Calculated properties

According to ωB97X-D3(BJ), the product complex of the gas-phase protolysis Sc(Me-amd)3 + H2O2 → Sc(Me-amd)2(OOH) + HMe-amd (singlet; HMe-amd: N,N'-dimethylacetamidine, Me-amd: N,N'-dimethylacetamidinate) has an entropy change from the isolated reactants at 298 K and 1 bar of -185.7 J/(mol K) and a total Hirshfeld charge of the reactant 1 fragment of 0.12 e. At the ωB97X-D3(BJ) level, the reactant complex of the gas-phase oxidative addition CuCp + HCl → CuHCpCl (multiplicity: singlet) shows an entropy change from the isolated reactants at 298 K and 1 bar of -97.4 J/(mol K) and a total Hirshfeld charge of the reactant 1 fragment of -0.16 e. At the ωB97X-D3(BJ) level, the reactant complex of the gas-phase abstraction Rh(MeCp)(chd) + Cl → Rh(cyclo[C(CH2)CHCHCHCH])(chd) + HCl (doublet; chd: 1,3-cyclohexadiene) shows an entropy change from the isolated reactants at 298 K and 1 bar of -112.5 J/(mol K), a Rh···Cl separation in the additional bonding contact between the reactants of 2.30 Å, a MBO of the extra Rh–Cl bond between the two reactants of 0.82, a total Hirshfeld charge of the reactant 1 fragment of 0.37 e and a fragment spin population of reactant 1 of 0.93. According to ωB97X-D3(BJ), the prereaction complex for gas-phase formation of Ti(CH3CH2O)I3 and HI from TiI4 and CH3CH2OH by protonolysis (multiplicity: singlet) has an entropy change from the isolated reactants at 298 K and 1 bar of -143.8 J/(mol K) and a total Hirshfeld charge of the reactant 1 fragment of -0.21 e. According to ωB97X-D3(BJ), the reactant complex of the gas-phase protolysis Cu(hfac)(cod) + CH3OH → Cu(CH3O)(cod) + Hhfac (singlet; Hhfac: hexafluoroacetylacetone (enol), cod: 1,5-cyclooctadiene, hfac: hexafluoroacetylacetonate) has an entropy change from the isolated reactants at 298 K and 1 bar of -146.4 J/(mol K) and a total Hirshfeld charge of the reactant 1 fragment of 0.05 e. According to ωB97X-D3(BJ), the product complex of the gas-phase protolysis TaCp(CO)4 + CH3OH → Ta(CH3O)(CO)4 + CpH (multiplicity: singlet) has an entropy change from the isolated reactants at 298 K and 1 bar of -147.8 J/(mol K) and a total Hirshfeld charge of the reactant 1 fragment of 0.13 e. According to ωB97X-D3(BJ), the prereaction complex for gas-phase formation of W(NH2)2Cl3 and HCl from W(NH2)Cl4 and NH3 by protonolysis (doublet spin state) has an entropy change from the isolated reactants at 298 K and 1 bar of -145.3 J/(mol K), a total Hirshfeld charge of the reactant 1 fragment of -0.25 e and a fragment spin population of reactant 1 of 0.98. According to ωB97X-D3(BJ), the product complex of the gas-phase protolysis Pt(CH3)3Cp + HI → Pt(CH3)3I + CpH (multiplicity: singlet) has an entropy change from the isolated reactants at 298 K and 1 bar of -151.7 J/(mol K), a C···I separation in the additional bonding contact between the reactants of 4.68 Å, a MBO of the extra C–I bond between the two reactants of 0.13 and a total Hirshfeld charge of the reactant 1 fragment of 0.30 e. According to ωB97X-D3(BJ), the reactant adduct in the vapor-phase ligand-exchange step Mo(CH3)Cl4 + Al(CH3)3 → Mo(CH3)2Cl3 + Al(CH3)2Cl (doublet spin state) has an entropy change from the isolated reactants at 298 K and 1 bar of -171.6 J/(mol K), a total Hirshfeld charge of the reactant 1 fragment of 0.25 e and a fragment spin population of reactant 1 of 0.99. At the ωB97X-D3(BJ) level, an intermediate complex in the ligand exchange TiH3I + BH3 → TiH4 + BH2I in the gas phase (singlet spin state, old bonds retained alongside the new) shows an entropy change from the isolated reactants at 298 K and 1 bar of -144.6 J/(mol K), a Ti···B separation in the additional bonding contact between the reactants of 2.26 Å, a MBO of the extra Ti–B bond between the two reactants of 0.36, a Ti···H separation in the additional bonding contact between the reactants of 1.98 Å, a MBO of the extra Ti–H bond between the two reactants of 0.25 and a total Hirshfeld charge of the reactant 1 fragment of 0.11 e. According to ωB97X-D3(BJ), the prereactive complex in the gas-phase abstraction reaction of Br atoms with SiH3N(CH3)2 forming SiH2N(CH3)2 and HBr (doublet spin state) has an entropy change from the isolated reactants at 298 K and 1 bar of -121.1 J/(mol K), a N···Br separation in the additional bonding contact between the reactants of 2.52 Å, a MBO of the extra N–Br bond between the two reactants of 0.40, a total Hirshfeld charge of the reactant 1 fragment of 0.22 e and a fragment spin population of reactant 1 of 0.40. According to ωB97X-D3(BJ) (ωB97X-V for some structures), the reactant complex of the gas-phase oxygen transfer Ru(cymene) + N2O → RuO(cymene) + N2 (triplet; cymene: p-cymene) has an entropy change from the isolated reactants at 298 K and 1 bar of -157.3 J/(mol K). At the ωB97X-D3(BJ) level, an intermediate of the gas-phase protolysis WH2Cp2 + PH3 → WH(PH2)Cp2 + H2 (singlet, containing the reactant's W–H bond and the product's W–P bond but no other reacting bond) shows an entropy change from the isolated reactants at 298 K and 1 bar of -141.3 J/(mol K), a W···H separation in the additional bonding contact between the reactants of 1.68 Å, a MBO of the extra W–H bond between the two reactants of 0.87 and a total Hirshfeld charge of the reactant 1 fragment of 0.29 e. At the ωB97X-D3(BJ) level, the precursor complex for gas-phase protolysis, NiCl2 + CH3CH(CH3)OH → Ni(CH3CH(CH3)O)Cl + HCl (triplet spin state) shows an entropy change from the isolated reactants at 298 K and 1 bar of -144.0 J/(mol K), a total Hirshfeld charge of the reactant 1 fragment of -0.24 e and a fragment spin population of reactant 1 of 1.94. According to ωB97X-D3(BJ), the pre-reaction complex of the gas-phase oxidative addition CoCl2 + H2O → CoH(OH)Cl2 (quartet spin state) has an entropy change from the isolated reactants at 298 K and 1 bar of -107.9 J/(mol K), a total Hirshfeld charge of the reactant 1 fragment of -0.23 e and a fragment spin population of reactant 1 of 2.95. At the ωB97X-D3(BJ) level, an intermediate local minimum on the gas-phase silylation path from Pt(CH3)2(CO)2 + Si2H6 to Pt(SiH3)(CH3)(CO)2 + SiH3CH3 (singlet, containing the reactant's Pt–C bond and the product's Pt–Si bond but no other reacting bond) shows an entropy change from the isolated reactants at 298 K and 1 bar of -174.5 J/(mol K), a Pt···Si separation in the additional bonding contact between the reactants of 2.36 Å, a MBO of the extra Pt–Si bond between the two reactants of 0.74 and a total Hirshfeld charge of the reactant 1 fragment of 0.16 e. At the ωB97X-D3(BJ) level, the prereaction complex for gas-phase formation of W(NH2NH)(CH3)5 and CH4 from W(CH3)6 and N2H4 by protonolysis (multiplicity: singlet) shows an entropy change from the isolated reactants at 298 K and 1 bar of -192.7 J/(mol K) and a total Hirshfeld charge of the reactant 1 fragment of -0.25 e. According to ωB97X-D3(BJ), the reactant complex of the gas-phase abstraction Ru(CH2CHCHCH2)(PhEt) + Br → Ru(cyclo[C(CH2CH2)CHCHCHCHCH])(CH2CHCHCH2) + HBr (doublet; PhEt: ethylbenzene) has an entropy change from the isolated reactants at 298 K and 1 bar of -97.7 J/(mol K), a Ru···Br separation in the additional bonding contact between the reactants of 2.47 Å, a MBO of the extra Ru–Br bond between the two reactants of 0.78, a total Hirshfeld charge of the reactant 1 fragment of 0.37 e and a fragment spin population of reactant 1 of 0.93. According to ωB97X-D3(BJ), the post-reactive complex in the gas-phase reaction of SiF(OCH3)3 with CH3OH to give Si(OCH3)4 and HF (multiplicity: singlet) has an entropy change from the isolated reactants at 298 K and 1 bar of -138.7 J/(mol K) and a total Hirshfeld charge of the reactant 1 fragment of -0.09 e. At the ωB97X-D3(BJ) level, the reactant complex of the gas-phase reaction MoH2Cp2 + SiF(OSiH3)3 → MoH2CpF + Si(OSiH3)3(cyclo[CHCHCHCHCH]) (singlet; second reactant: a molecular model of a fluoride; surface modeled: silica) shows an entropy change from the isolated reactants at 298 K and 1 bar of -180.5 J/(mol K) and a total Hirshfeld charge of the reactant 1 fragment of 0.07 e. According to ωB97X-D3(BJ), the reactant adduct in the vapor-phase ligand-exchange step PtH(CH3)(CO)2 + BH3 → PtH2(CO)2 + BH2CH3 (multiplicity: singlet) has an entropy change from the isolated reactants at 298 K and 1 bar of -157.7 J/(mol K), a Pt···B separation in the additional bonding contact between the reactants of 2.29 Å, a MBO of the extra Pt–B bond between the two reactants of 0.26, a H···B separation in the additional bonding contact between the reactants of 1.29 Å, a MBO of the extra H–B bond between the two reactants of 0.63 and a total Hirshfeld charge of the reactant 1 fragment of 0.36 e. At the ωB97X-D3(BJ) level, the encounter complex of GaF3 and SiHCl preceding the gas-phase insertion that yields Ga(SiHClF)F2 (multiplicity: singlet) shows an entropy change from the isolated reactants at 298 K and 1 bar of -152.4 J/(mol K), a Ga···Cl separation in the additional bonding contact between the reactants of 2.23 Å, a MBO of the extra Ga–Cl bond between the two reactants of 0.74 and a total Hirshfeld charge of the reactant 1 fragment of -0.08 e. According to ωB97X-D3(BJ), the reactant complex of the gas-phase protolysis TiCl4 + CH3SH → Ti(CH3S)Cl3 + HCl (singlet) has an entropy change from the isolated reactants at 298 K and 1 bar of -145.9 J/(mol K) and a total Hirshfeld charge of the reactant 1 fragment of -0.24 e. At the ωB97X-D3(BJ) level, the TaBr5···CH3CH(CH3)OH reactant complex on the gas-phase protonolysis pathway to Ta(CH3CH(CH3)O)Br4 + HBr (multiplicity: singlet) shows an entropy change from the isolated reactants at 298 K and 1 bar of -166.6 J/(mol K) and a total Hirshfeld charge of the reactant 1 fragment of -0.24 e.